With DFT-PBEsol, we obtain for the V_Si–N_i complex in TiSi2 [Cmcm, #63] (vacancy on the 4c Si site whose nearest neighbor is Si at 2.51 Å, in a hole beside the vacant site) (remark: not checked against measurements) a defect formation energy relative to the lowest-energy N site at the Ti-rich limit where a native defect becomes spontaneous of 0.10 eV, a defect formation energy relative to the lowest-energy N site at the Si-rich limit where a native defect becomes spontaneous of 1.87 eV and a relative formation energy of N (most stable site = 0) at chemical potentials midway between the two limits of 0.17 eV.
With DFT-PBEsol, we obtain for interstitial N next to a vacancy of Mo in Al8Mo3 [C2/m] (vacancy on the 2a Mo site, cell with β = 101°) (remark: not checked against measurements) a defect formation energy relative to the lowest-energy N site at the Al-rich limit where a native defect becomes spontaneous of 0.10 eV, a defect formation energy relative to the lowest-energy N site at the Mo-rich limit where a native defect becomes spontaneous of 2.49 eV and a relative formation energy of N (most stable site = 0) at chemical potentials midway between the two limits of 1.27 eV.
With DFT-PBEsol, we obtain for interstitial N next to a vacancy of Ti in Ti5Si3 [P63/mcm] (vacancy on the 6g Ti site, in a hole beside the vacant site) (remark: not checked against measurements; a lower pair with a displaced host atom isn't counted; probably only metastable against splitting into two defects) a defect formation energy relative to the lowest-energy N site at the Ti-rich limit where a native defect becomes spontaneous of 4.55 eV, a defect formation energy relative to the lowest-energy N site at the Si-rich limit where a native defect becomes spontaneous of 3.13 eV and a relative formation energy of N (most stable site = 0) at chemical potentials midway between the two limits of 3.84 eV.
With DFT-PBEsol, we obtain for the V_Ru–N_i complex in Ru2Si [Pnma, #62] (4c-site Ru vacancy, first neighbor Si at 2.45 Å) (remark: not checked against measurements) a defect formation energy relative to the lowest-energy N site at the Ru-rich limit where a native defect becomes spontaneous of 1.14 eV, a defect formation energy relative to the lowest-energy N site at the Si-rich limit where a native defect becomes spontaneous of 0.46 eV and a relative formation energy of N (most stable site = 0) at chemical potentials midway between the two limits of 0.80 eV.